Calculated properties

* substitutional B on the Ta site in amorphous Ru50Ta50, avg. over sites: r²SCAN (remark: this method missed its lab check; a learned potential made the glass; some hops differ from the host atom's; only 1 site gave a value; sites were chosen for an easy hop of the host's atom) activation energy of the vacancy hop relative to Ta's own (barrier difference less binding) -0.65 eV